First-principles data

Task: estimate the HSE06 on r2SCAN geometries result for an O atom (bonded to 2 In and 2 Zn at 1.97 to 2.16 Å) in a-InGaZnO₄ cooled at a rate of 3 × 10¹² K/s (defect-free, quenched sample 4) (remark: such values missed their lab check; a learned potential made the glass).
Answer: ¹⁷O quadrupole coupling constant (C_Q) -1.58 MHz